DFT results

Formula & Symmetry & System & Theory & Remark & Mean density of states in a window of roughly ±0.4 eV centred on EF [states/eV per atom] \\
\hline
Mg-W-Rh compound Mg2WRh3 & P4/mmm & substitutional Au on the Rh site (next to 8 Mg and 4 Rh), 1 out of 12 & rev-vdW-DF2 & - & 0.601 \\
Pd6Au5Al & Immm & - & r²SCAN & - & 0.350 \\
Mg-Pd-Al compound Mg3Pd12Al & P4/mmm & neutral Pd vacancy defect (site 2 of 5), calculated in a cell of 32 atoms & r²SCAN-L & - & 0.785 \\
purple plague (gold dialuminide) & Fm-3m & substitutional Pb on the Al site, 1 out of 16 & PBEsol & - & 0.282 \\
KAgF3 & I4/mcm & - & PBEsol & - & 0.269 \\
Ag-In-Sn compound Ag3In4Sn & P3m1 & neutral In-on-Sn antisite defect, calculated in a cell of 32 atoms & r²SCAN & doubtful & 0.340 \\
Zr-Ni-Ga compound ZrNi4Ga & F-43m & neutral Zr vacancy defect, calculated in a cell of 24 atoms & PBEsol & - & 0.802 \\
L10 VIr & - & substitutional Mo on the vanadium site, 1 out of 16 & r²SCAN & - & 0.963 \\